SnS2 (Fd-3m) (+2% uniaxial strain along [110]) was studied in revTPSS, where its calculated lowest direct bandgap equals 1.304 eV. As measured, unstrained SnS2 (CdI2 type (C6), P-3m1) has a smallest direct gap of 2.88 eV (direct transition, optical absorption).